First-principles data

Q: What does r2SCAN+D3(BJ) give for ordered In0.4Ga0.6P0.2As0.8 in R3m?
A: The mean electron mass is 0.04 m_e.

Task: estimate the r2SCAN+D3(BJ) result for a 2D form of BiSbSeTe2 in C2/m (2 layers).
Answer: mean electron mass 0.10 m_e

Q: What does PBEsol+D3(BJ) give for 4H-CdI2 in P63mc?
A: The mean electron mass is 0.45 m_e.

Task: estimate the DFT-LDA result for CsPbBrCl2 in Pmn21.
Answer: mean electron mass 0.78 m_e

Task: estimate the DFT-LDA result for alpha-GeS (remark: doubtful).
Answer: mean electron mass 0.30 m_e

Q: What does DFT-LDA give for a 2D form of BN in P-6m2 (3 layers)?
A: The mean electron mass is 0.51 m_e.

Q: What does DFT (PBEsol) give for Rb2ZnNiCl6 in P-3m1 (remark: doubtful)?
A: The mean electron mass is 2.52 m_e.

Q: What does DFT (PBE) give for t-HfO2 (remark: doubtful: the result may have an error that comes from the set-up or the analysis)?
A: The mean electron mass is 0.87 m_e.

Task: estimate the PBEsol+U result for BaSrTiSnO6 in F-43m.
Answer: mean electron mass 0.48 m_e

Task: estimate the DFT (PBE) result for Cd6S4TeSe in C222.
Answer: mean electron mass 0.08 m_e

Task: estimate the r2SCAN meta-GGA result for GaYO3 in R-3c.
Answer: mean electron mass 0.53 m_e

Q: What does r2SCAN meta-GGA give for Na4MgZnSi2O8 in P1?
A: The mean electron mass is 0.44 m_e.

Q: What does r2SCAN meta-GGA give for Zr2Si2SO7 in Cm?
A: The mean electron mass is 1.86 m_e.

Task: estimate the DFT (PBEsol) result for ZrTi2Si3O12 in P1 (remark: doubtful).
Answer: mean electron mass 7.21 m_e

Task: estimate the DFT (PBEsol) result for Ca4SnPbO8 in P2/m.
Answer: mean electron mass 0.41 m_e

Task: estimate the DFT (PBE) result for ordered SrSe0.75S0.25 in Pm-3m.
Answer: mean electron mass 0.40 m_e

Q: What does DFT (PBEsol) give for ordered Hf0.5Zr0.5GeO4 in Pm?
A: The mean electron mass is 0.65 m_e.

Task: estimate the DFT (PBEsol) result for Mg3SeO6 in R-3.
Answer: mean electron mass 0.50 m_e

Task: estimate the SCAN result for GeSb2SeTe3 in R3m (remark: doubtful: the gap is so narrow that the bands may be inverted).
Answer: mean electron mass 0.12 m_e

Q: What does PBEsol+D3(BJ) give for a sheet of delta-GaSe in P63mc (3 layers)?
A: The mean electron mass is 0.13 m_e.

Q: What does DFT (PBEsol) give for Sr2LaRuO6 in R-3 (remark: doubtful: the gap is so narrow that the bands may be inverted)?
A: The mean electron mass is 0.76 m_e.

Task: estimate the PBE+D3(BJ) result for ordered W0.75Mo0.25Se0.25S1.25Te0.5 in Pm.
Answer: mean electron mass 0.60 m_e

Q: What does PBE+D3(BJ) give for SnGeS4 in P2/m?
A: The mean electron mass is 0.52 m_e.

Task: estimate the PBE+D4 result for a sheet of BiSbS3 in Cm (1 layer).
Answer: mean electron mass 0.28 m_e